Cl_O in a-InGaZnO$_4$, oxygen site, original nearest neighbors: Zn 1.97 Å, In 2.06 Å, In 2.20 Å, In 2.21 Å
functional: HISS
remark: a learned potential made the glass; not checked against measurements; one site in one model
Fermi level, counted upwards from the conduction band minimum, at which the ion takes two electrons and parts into a neutral O vacancy and a distant ion (charge +1): -0.33 eV

F on O's site in amorphous In-Ga-Zn oxide (In:Ga:Zn = 2:1:1), at an O site originally bonded to Zn at 1.98 Å, In at 2.07 Å, In at 2.15 Å, In at 2.28 Å
functional: r2SCAN meta-GGA
remark: a learned potential made the glass; not checked against measurements; one site in one model
Fermi level, counted upwards from the conduction band minimum, at which the ion takes two electrons and parts into a neutral O vacancy and a distant ion (charge +1): 0.69 eV

F_O in a-In$_2$O$_3$, O site originally coordinated by four In atoms at 2.12, 2.12, 2.18 and 2.25 Å
functional: HISS
remark: a learned potential made the glass; not checked against measurements; one site in one model
Fermi level, counted upwards from the conduction band minimum, at which the ion takes two electrons and parts into a neutral O vacancy and a distant ion (charge +1): 0.76 eV

substitutional fluorine impurity (F_O) in an amorphous oxide of Ga and Zn in the atomic ratio 1:1, at the position of a host O atom formerly bound to Ga (1.85 Å), Ga (1.86 Å) and Ga (1.87 Å)
functional: HSE06 (relaxed in HSE06)
remark: a learned potential made the glass; not checked against measurements; one site in one model
Fermi level, counted upwards from the conduction band minimum, at which the ion takes two electrons and parts into a neutral O vacancy and a distant ion (charge +1): -0.33 eV

substitutional fluorine impurity (F_O) in an amorphous oxide of In and Zn in the atomic ratio 5:1, on O site, pre-defect bond distances to Zn/In/In = 1.93/2.10/2.14 Å
functional: r2SCAN meta-GGA
remark: a learned potential made the glass; not checked against measurements; one site in one model
Fermi level, counted upwards from the conduction band minimum, at which the ion takes two electrons and parts into a neutral O vacancy and a distant ion (charge +1): 1.66 eV

substitutional fluorine impurity (F_O) in an amorphous oxide of In and Ga in the atomic ratio 1:2, on a fourfold-coordinated O site with Ga (1.90, 1.90, 1.97 Å) and In (2.54 Å) neighbors in the pristine host
functional: DD-PBE0
remark: a learned potential made the glass; not checked against measurements; one site in one model
Fermi level, counted upwards from the conduction band minimum, at which the ion takes two electrons and parts into a neutral O vacancy and a distant ion (charge +1): 0.03 eV

chlorine substituting for oxygen in amorphous indium gallium zinc oxide (In:Ga:Zn = 10:1:1), O site, first coordination shell in the undefected structure: 2 Ga (1.86, 1.87 Å) + 1 Zn (1.97 Å)
functional: DD-PBE0
remark: a learned potential made the glass; not checked against measurements; one site in one model
Fermi level, counted upwards from the conduction band minimum, at which the ion takes two electrons and parts into a neutral O vacancy and a distant ion (charge +1): 1.25 eV